Q: What does PBEsol on HSE06 geometries give for a Zn_Al-Be_Al pair in AlN (charge -1, spin 1/2, about Cs symmetry, nucleus: Al with 4 N at 1.87 to 1.90 Å, 1.9 Å from the atom with the most spin, mean of 2 alike) (remark: the isotropic part lacks core polarization)?
A: The isotropic ²⁷Al hyperfine coupling a is -18.7 MHz and the axial ²⁷Al hyperfine coupling b (A∥ = a + 2b) is 0.68 MHz.